Calculated properties

BEEF-vdW gives Cu₉In₂Ge (copper indium germanide) in P4/mmm ((110) biaxial strain, ε∥ = +2%, ε⊥ = 0) a calculated E_gap of 0.00 eV.

DFT (PBEsol) predicts that intermetallic CaSc₂Zn₆ in P6/mmm (fixed CaLa₂Zn₆ cell) has a calculated E_gap of 0.00 eV.

HSE06 hybrid DFT gives AlBiO3 in C2/m (-2% biaxial strain in the (001) plane) a calculated E_gap of 3.38 eV.

HSE06 hybrid DFT predicts that intermetallic NiAu₅Ag₂ in I4/mmm has a calculated E_gap of 0.00 eV.